Simulation summary

1. Sb2SSe2 (space group R3m), atomically thin sheet, 1 monolayer: r2SCAN+D3(BJ) (remark: doubtful) electron affinity 5.06 eV
2. BaMgF4 (barium magnesium tetrafluoride) (space group Cmcm), (010) facet, thickness t = 7.2 Å: r2SCAN+SOC electron affinity 1.07 eV
3. CaGe2As2 (space group R-3m), atomically thin sheet, 2L: LDA electron affinity 4.00 eV
4. Pt3VS2Se6 (space group Pm), atomically thin sheet, 2L: r2SCAN+D3(BJ) electron affinity 5.30 eV
5. CdK2GeSe4 (space group I-42m), (100) facet, thickness t = 11.9 Å: HISS electron affinity 3.29 eV
6. BiMnSe2Br (space group Pnma), (010) facet, thickness t = 8.0 Å: HSEsol (remark: not the ground state) electron affinity 3.81 eV
7. HgBeS2 (space group I-42d), (110) facet, thickness t = 5.8 Å: PBEsol+D3(BJ) electron affinity 4.02 eV
8. NiSrTeO6 (space group P312), (11-20) facet, thickness t = 5.0 Å: HISS electron affinity 4.90 eV
9. GaSiO3 (space group P-31m), (11-20) facet, thickness t = 9.4 Å: r2SCAN electron affinity 3.77 eV
10. PtHfS3Se (space group Pm), atomically thin sheet, 2L: MS-PBEl (remark: doubtful) electron affinity 5.22 eV
11. Sc2Te3 (scandium sesquitelluride) (space group R-3), (11-20) facet, thickness t = 3.5 Å: r2SCAN electron affinity 4.17 eV
12. CuIrS2 (space group C2/m), (100) surface, 11.7 Å film: LDA electron affinity 3.78 eV